Computed values

| Compound | Space group | Case | Theory | Adsorption energy of whole H2O in r2SCAN [eV] |
|---|---|---|---|---|
| tetragonal YCoGa5 | P4/mmm | (0 0 1) surface | r²SCAN | -0.84 |
| Pr3Ni | Pnma | (010) surface | r²SCAN | -0.88 |
| rhombohedral NaZn4As3 | R-3m | (10-14) surface | r²SCAN | -0.59 |
| δ-NiIn | Pm-3m | (211) surface | r²SCAN | -0.30 |
| tetragonal copper cadmium germanium selenide | - | (0 0 1) surface | r²SCAN | -0.38 |
| orthorhombic TiTaSi | Fddd | (0 1 1) surface | r²SCAN | -1.07 |
| Ti4SnSb | P-6m2 | (11-20) surface | r²SCAN | -0.78 |
| orthorhombic HfZr5N3 | Cmmm | (0 1 0) surface | r²SCAN | -1.17 |
| orthorhombic Ta4Mo3Fe | Pmmm | (0 0 1) surface | r²SCAN | -0.80 |
| La2Ni4GeSb3 | P-4m2 | (112) surface | r²SCAN | -0.94 |
| orthorhombic TiWNi6 | Pmm2 | (0 0 1) surface | r²SCAN | -0.56 |
| orthorhombic Ir4CuB3 | Pmmm | (0 0 1) surface | r²SCAN | -0.53 |
| monoclinic Nb4Ru | C2/m | (4 0 -1) surface | r²SCAN | -0.76 |
| trigonal Rh3CuAl2 | P-3m1 | (11-20) surface | r²SCAN | -0.45 |
| cubic Ti2WGa | Fm-3m | (1 1 0) surface | r²SCAN | -0.90 |
| orthorhombic ZrPtZn | Cmcm | (1 3 0) surface | r²SCAN | -1.08 |
| trigonal Mg2Hg7 | P-3m1 | (0001) surface | r²SCAN | -0.20 |
| tetragonal Zr4TaAl3 | I4/mcm | (4 1 1) surface | r²SCAN | -1.08 |
| tetragonal Ta5GeSi2 | I4/mcm | (1 1 2) surface | r²SCAN | -1.14 |
| orthorhombic Ba5In2Bi6 | Pbam | (1 2 0) surface | r²SCAN | -0.88 |
| tetragonal VNi15Sn4 | P4/mmm | (1 1 5) surface | r²SCAN | -0.78 |
| tetragonal Co4Zn | I4/m | (3 1 0) surface | r²SCAN | -0.50 |
| monoclinic Y3PTe3 | P21/m | (0 0 1) surface | r²SCAN | -0.91 |
| NiPtGe2 | P21/m | (011) surface | r²SCAN | -0.27 |